PET-OMAD-S (machine-learned potential) gives Sr4Cu6AlGa in Fmm2 (remark: without LO-TO splitting) a maximum zone-center phonon frequency (no LO-TO splitting) of 280 cm^-1. HSE06 predicts that GaIn<sub>3</sub>Sb<sub>4</sub> in I-42m ([110] axis strained uniaxially by +1%) has a calculated energy band gap of 0.26 eV. HSE06 predicts that In<sub>2</sub>VZr<sub>3</sub>C<sub>2</sub> in P3m1 has a ΔH<sub>f</sub> of -0.70 eV per atom. r2SCAN gives SnAl<sub>3</sub>IrY<sub>3</sub>Ge in P-6 ([11-20] axis strained uniaxially by +0.75%) a DOS near E<sub>F</sub> (about ±0.2 eV) of 0.250 states/eV per atom, a strain energy E<sub>s</sub> of 0.429 meV per atom and a σ (uniaxial, tension positive) of 0.913 GPa. MS-B86bl predicts that NdIrAs in I41md (remark: doubtful: it includes the strain energy of another functional's geometry) has a ΔH<sub>f</sub> of -0.85 eV per atom. rev-vdW-DF2 gives Zr<sub>4</sub>HfSe<sub>5</sub>Te<sub>5</sub> in P3m1 ([1-100] axis strained uniaxially by +1.5%) a mean atomic volume of 27.8 Å3/atom. WC gives Zn<sub>4</sub>Cu<sub>3</sub>Mn in P4/mmm a DOS near E<sub>F</sub> (about ±0.2 eV) of 0.346 states/eV per atom, a spin polarization ratio near the Fermi energy of -18.69 % and a largest on-site spin moment of 2.590 Bohr magnetons. r2SCAN predicts that PtCoNi2Al4 in Amm2 has a DOS near E<sub>F</sub> (about ±0.2 eV) of 0.401 states/eV per atom, a spin polarization ratio near the Fermi energy of -16.71 % and a largest on-site spin moment of 1.015 Bohr magnetons. HSE06 gives PuGe3 in Pm-3m (remark: not the ground state) a DOS near E<sub>F</sub> (about ±0.4 eV) of 0.426 states/eV per atom and a largest on-site spin moment of 4.796 Bohr magnetons. MACE-MPA-0 (machine-learned potential) gives AlRuCo in I4mm a VRH shear modulus G of 79.49 GPa, a Young's modulus (Voigt–Reuss–Hill average) of 203.4 GPa, a C11 of 238.9 GPa, a C12 of 80.28 GPa, a C13 of 138.9 GPa and a C33 of 188.1 GPa. SevenNet-l3i5 (machine-learned potential) predicts that Sc<sub>2</sub>S<sub>3</sub> in Fddd has a mean atomic volume of 21.5 Å3/atom. PBEsol gives YCa<sub>3</sub> in P4/mmm a calculated energy band gap of 0.00 eV.